Calculated properties

crystal; symmetry; method; result
BaGeS2; Pmc21; r2SCAN+rVV10; "nearest-neighbour bond length d(Ge–S) 2.26 Å; nearest-neighbour bond length d(Ba–S) 3.12 Å"
ZnMg6Sb; Amm2, orthorhombic; r2SCAN; resistivity–mean free path product along the worst axis 25.4 ×10⁻¹⁶ Ω m²
AgCsTeF6; P1, triclinic; r2SCAN + SOC; "hole-band spin splitting 12 meV; spin splitting ΔCB 22 meV; spin-splitting parameter α of the conduction band 0.25 eV Å"
TaZrS4; C2/m, monoclinic; r2SCAN+rVV10; "shear modulus G 30.8 GPa; Young's modulus 74.8 GPa; lateral contraction ratio ν 0.21; theoretical density 5.28 g/cm^3; bulk modulus 34.3 GPa; universal anisotropy factor AU 4.5"